Relaxed structures from a DFT study of interstitial H next to interstitial N in GaN (P63mc)

They can include metastable forms and reference structures, such as a clean host or a free molecule. Learned potentials proposed many of the starting structures, and made any amorphous part.

A periodic cell (Ga78HN79), relaxed in HSE06:
158
Lattice="11.1438 -2.7574 5.1846 -1.592 -8.2721 10.3692 6.3679 -5.5148 -10.3692" pbc="T T T"
N 7.622 -6.193 -7.82
Ga 6.192 -7.365 -7.68
N 9.593 -7.376 -5.855
N 12.756 -7.357 -5.821
N 4.776 -4.592 -5.821
N 6.275 -7.384 -5.741
Ga 7.939 -6.413 -5.374
Ga 6.351 -9.203 -5.154
Ga 11.157 -6.434 -5.183
Ga 4.732 -6.424 -5.147
N 7.959 -6.433 -3.311
N 3.183 -3.701 -3.262
N 6.365 -9.204 -3.211
N 9.539 -9.194 -3.234
N 12.696 -9.189 -3.238
N 15.82 -9.178 -3.236
N 4.761 -6.431 -3.206
N 11.136 -6.429 -3.236
N 6.349 -3.664 -3.195
Ga 4.771 -10.108 -2.585
Ga 7.956 -10.113 -2.587
Ga 11.123 -10.111 -2.592
Ga 14.268 -10.107 -2.587
Ga 12.72 -7.353 -2.601
Ga 6.384 -7.344 -2.63
Ga 9.527 -7.342 -2.627
Ga 15.899 -7.342 -2.592
Ga 4.771 -4.6 -2.58
Ga 7.96 -4.612 -2.632
N 3.281 -1.892 -0.753
N 6.362 -12.869 -0.67
N 6.38 -7.361 -0.66
N 9.548 -7.361 -0.66
N 7.971 -4.609 -0.661
N 4.77 -10.108 -0.636
N 7.957 -10.124 -0.632
N 11.13 -10.118 -0.638
N 14.298 -10.108 -0.633
N 12.726 -7.36 -0.65
N 3.18 -7.349 -0.634
N 4.796 -4.615 -0.636
N 11.151 -4.6 -0.635
Ga 1.641 -0.982 -0.279
Ga 7.946 -11.958 0.001
Ga 11.138 -11.954 0.004
Ga 4.778 -11.947 0.005
Ga 14.323 -11.945 0.002
Ga 6.367 -9.191 -0.009
Ga 9.545 -9.193 -0.007
Ga 12.715 -9.193 0.003
Ga 4.791 -6.451 -0.014
Ga 7.964 -6.441 -0.015
Ga 11.136 -6.444 -0.018
Ga 14.318 -6.441 -0.024
Ga 3.21 -3.695 -0.022
Ga 6.389 -3.69 -0.014
Ga 9.551 -3.682 -0.02
H 7.588 -14 1.443
N 2.201 -1.025 1.544
N 9.689 -14.719 1.943
N 4.696 -11.843 1.949
N 9.551 -9.199 1.95
N 3.15 -9.15 1.949
N 4.8 -6.474 1.942
N 7.972 -6.443 1.944
N 11.143 -6.447 1.938
N 3.239 -3.78 1.934
N 6.395 -3.692 1.947
N 9.558 -3.677 1.938
N 7.925 -11.982 1.974
N 11.139 -11.951 1.959
N 14.326 -11.945 1.956
N 6.374 -9.198 1.95
N 12.728 -9.193 1.956
N 1.579 -6.412 1.951
Ga 9.561 -12.883 2.609
Ga 12.74 -12.867 2.593
Ga 7.966 -10.113 2.593
Ga 11.142 -10.113 2.594
Ga 14.32 -10.11 2.6
Ga 4.738 -10.036 2.59
Ga 6.389 -7.367 2.591
Ga 9.557 -7.361 2.59
Ga 12.735 -7.354 2.584
Ga 3.174 -7.323 2.582
Ga 4.828 -4.659 2.587
Ga 1.591 -4.578 2.596
Ga 7.98 -4.609 2.586
Ga 11.135 -4.611 2.551
Ga 3.444 -2.011 2.604
Ga 6.461 -1.854 2.595
Ga 6.242 -12.628 2.764
N 14.337 -15.627 4.549
N 12.734 -12.868 4.546
N 1.594 -10.105 4.546
N 4.769 -10.078 4.544
N 7.974 -10.093 4.547
N 11.147 -10.107 4.548
N 6.377 -7.35 4.545
N 3.184 -7.33 4.534
N 9.561 -7.345 4.546
N 12.74 -7.344 4.542
N 1.584 -4.582 4.546
N 4.785 -4.604 4.54
N 7.965 -4.599 4.539
N 11.131 -4.605 4.517
N 9.548 -12.864 4.556
N 6.351 -12.744 4.679
Ga 12.745 -14.704 5.191
Ga 4.732 -11.901 5.241
Ga 7.981 -11.915 5.23
Ga 11.146 -11.946 5.186
Ga 14.322 -11.944 5.183
Ga 3.185 -9.164 5.167
Ga 6.374 -9.186 5.184
Ga 9.56 -9.18 5.185
Ga 12.736 -9.183 5.184
Ga 1.595 -6.421 5.176
Ga 4.783 -6.436 5.186
Ga 7.965 -6.431 5.186
Ga 11.149 -6.428 5.188
Ga 3.187 -3.686 5.188
Ga 6.371 -3.681 5.18
Ga 9.548 -3.674 5.189
N 12.715 -14.694 7.142
N 11.138 -11.939 7.139
N 3.211 -9.177 7.111
N 6.378 -9.189 7.137
N 9.556 -9.18 7.138
N 1.603 -6.431 7.129
N 4.776 -6.435 7.141
N 7.954 -6.431 7.141
N 11.143 -6.401 7.143
N 7.974 -11.935 7.169
Ga 1.641 -10.135 7.696
Ga 0.009 -7.337 7.745
Ga 9.555 -12.867 7.782
Ga 12.726 -12.857 7.775
Ga 4.791 -10.102 7.781
Ga 7.968 -10.101 7.784
Ga 11.143 -10.103 7.775
Ga 3.185 -7.353 7.776
Ga 6.367 -7.354 7.779
Ga 9.549 -7.348 7.779
N 4.818 -10.119 9.727
N 7.973 -10.112 9.731
N 11.149 -10.107 9.73
N 3.177 -7.363 9.737
N 6.364 -7.354 9.734
N 9.543 -7.358 9.731
Ga 3.232 -9.213 10.345
Ga 11.145 -11.946 10.363
Ga 6.392 -9.19 10.372
Ga 9.554 -9.191 10.365
N 11.156 -11.954 12.324
N 6.425 -9.187 12.323
N 9.564 -9.185 12.314
Ga 7.994 -10.116 12.963

A periodic cell (Ga78HN79, charge +2), relaxed in HSE06:
158
Lattice="11.1438 -2.7574 5.1846 -1.592 -8.2721 10.3692 6.3679 -5.5148 -10.3692" pbc="T T T"
N 8.599 -6.477 -8.723
N 7.57 -6.113 -8.146
Ga 6.154 -7.435 -7.672
N 6.344 -7.361 -5.776
N 9.565 -7.37 -5.827
N 12.74 -7.356 -5.822
N 4.775 -4.595 -5.821
Ga 6.363 -9.211 -5.156
Ga 4.748 -6.423 -5.154
Ga 7.955 -6.433 -5.193
Ga 11.162 -6.427 -5.16
N 7.961 -6.435 -3.25
N 6.367 -9.196 -3.218
N 9.549 -9.192 -3.221
N 12.712 -9.188 -3.236
N 15.871 -9.17 -3.234
N 4.773 -6.437 -3.217
N 11.134 -6.43 -3.223
N 3.188 -3.704 -3.249
N 6.361 -3.673 -3.211
Ga 4.765 -10.094 -2.591
Ga 7.96 -10.103 -2.585
Ga 11.136 -10.115 -2.585
Ga 14.278 -10.109 -2.59
Ga 6.37 -7.354 -2.595
Ga 9.546 -7.352 -2.592
Ga 12.721 -7.354 -2.592
Ga 15.88 -7.326 -2.584
Ga 4.78 -4.608 -2.583
Ga 7.959 -4.6 -2.594
N 6.36 -12.846 -0.666
N 3.242 -1.872 -0.704
N 4.769 -10.099 -0.641
N 7.957 -10.112 -0.633
N 11.139 -10.117 -0.635
N 14.322 -10.107 -0.639
N 6.376 -7.357 -0.645
N 9.548 -7.359 -0.644
N 12.73 -7.361 -0.644
N 3.179 -7.347 -0.638
N 4.788 -4.606 -0.637
N 7.963 -4.605 -0.644
N 11.148 -4.597 -0.62
Ga 1.6 -0.946 -0.577
Ga 11.146 -11.95 0.003
Ga 4.753 -11.926 -0.01
Ga 7.964 -11.935 -0.02
Ga 14.324 -11.945 -0.001
Ga 6.364 -9.188 -0.004
Ga 9.554 -9.192 -0.003
Ga 12.727 -9.195 0.003
Ga 4.782 -6.45 -0.01
Ga 7.962 -6.439 -0.001
Ga 11.139 -6.448 -0.015
Ga 14.316 -6.444 -0.016
Ga 3.196 -3.708 -0.017
Ga 6.379 -3.688 -0.005
H 7.613 -13.934 1.417
N 4.676 -11.832 1.941
N 3.136 -9.151 1.949
N 4.794 -6.483 1.943
N 11.141 -6.457 1.939
N 3.231 -3.788 1.94
N 9.539 -3.669 1.939
N 9.629 -14.725 1.952
N 7.932 -11.978 1.957
N 11.133 -11.956 1.957
N 14.322 -11.941 1.951
N 6.37 -9.203 1.953
N 9.556 -9.2 1.951
N 12.731 -9.196 1.955
N 1.574 -6.421 1.955
N 7.968 -6.442 1.953
N 6.378 -3.689 1.954
Ga 11.091 -4.632 2.519
Ga 9.567 -12.871 2.623
Ga 12.738 -12.862 2.594
Ga 7.976 -10.089 2.593
Ga 11.147 -10.115 2.595
Ga 14.321 -10.109 2.597
Ga 4.721 -10.012 2.591
Ga 6.388 -7.37 2.594
Ga 9.552 -7.365 2.593
Ga 12.734 -7.363 2.586
Ga 3.167 -7.33 2.588
Ga 4.835 -4.687 2.594
Ga 1.589 -4.605 2.606
Ga 7.967 -4.609 2.591
Ga 6.459 -1.855 2.599
Ga 6.251 -12.486 2.732
Ga 3.542 -2.108 2.692
N 14.327 -15.624 4.546
N 12.73 -12.867 4.546
N 4.775 -10.1 4.543
N 7.963 -10.114 4.543
N 11.143 -10.112 4.547
N 6.375 -7.355 4.546
N 9.557 -7.354 4.549
N 3.188 -7.341 4.54
N 12.737 -7.348 4.545
N 4.78 -4.602 4.543
N 7.962 -4.597 4.544
N 11.113 -4.613 4.511
N 9.547 -12.871 4.559
N 6.354 -12.83 4.6
N 1.59 -10.107 4.563
N 1.59 -4.588 4.551
Ga 12.734 -14.698 5.191
Ga 4.735 -11.922 5.228
Ga 7.979 -11.934 5.221
Ga 11.147 -11.944 5.194
Ga 14.314 -11.938 5.181
Ga 3.189 -9.174 5.171
Ga 6.373 -9.188 5.186
Ga 9.557 -9.192 5.185
Ga 12.731 -9.192 5.185
Ga 1.6 -6.431 5.176
Ga 4.784 -6.442 5.19
Ga 7.962 -6.435 5.185
Ga 11.146 -6.444 5.179
Ga 3.185 -3.707 5.214
Ga 6.368 -3.682 5.185
Ga 9.535 -3.667 5.178
N 12.709 -14.694 7.142
N 11.13 -11.944 7.146
N 3.212 -9.182 7.123
N 6.378 -9.189 7.136
N 9.554 -9.191 7.138
N 1.61 -6.422 7.13
N 4.779 -6.435 7.142
N 7.962 -6.428 7.139
N 11.153 -6.416 7.138
N 7.961 -11.947 7.157
Ga 1.657 -10.148 7.686
Ga 0.003 -7.29 7.713
Ga 9.551 -12.866 7.792
Ga 12.716 -12.857 7.784
Ga 4.798 -10.107 7.777
Ga 7.963 -10.107 7.779
Ga 11.139 -10.112 7.784
Ga 3.192 -7.35 7.774
Ga 6.37 -7.353 7.777
Ga 9.539 -7.367 7.776
N 4.8 -10.119 9.729
N 7.966 -10.109 9.726
N 11.146 -10.111 9.746
N 3.178 -7.362 9.738
N 6.367 -7.352 9.731
N 9.552 -7.347 9.726
Ga 3.231 -9.202 10.343
Ga 7.952 -11.946 10.352
Ga 11.142 -11.947 10.377
Ga 6.385 -9.187 10.365
Ga 9.547 -9.185 10.357
N 6.402 -9.183 12.318
N 9.548 -9.173 12.31
N 11.148 -11.951 12.383
Ga 7.978 -10.108 12.958
